Formula & Space group & System & Theory & Result \\
\hline
magnesium scandium telluride (MgScTe2) & Pmma, #51 & - & r²SCAN, from the Fermi surface & average plasma frequency ω$_p$ 2.76 eV \\
ZnNiO$_3$ & R$\bar{3}$ & temperature: 600, bands: hse06, doping: 21 & Boltzmann transport at a constant relaxation time (r²SCAN's bands fitted to HSE06's, with spin-orbit coupling) & Seebeck coefficient at 600 K and an electron concentration of 10²¹ cm⁻³ in the constant relaxation time approximation -212 uV/K; conductivity effective mass m*$_c$ at 600 K for an electron concentration of 10²¹ cm⁻³ 3.21 m0; N$_v$*K* (n-type, n = 10²¹ cm⁻³, T = 600 K) 2.1; doping-optimized n-type power factor at 600 K for a 10 fs scattering time 39.6 μW/(cm K²); best-axis power factor S²σ at optimal electron doping at 600 K for a relaxation time of 10 fs 43.7 μW/(cm K²); best-to-worst-axis S²σ ratio at 600 K, at the electron concentration that maximises the best-axis S²σ 1.2 \\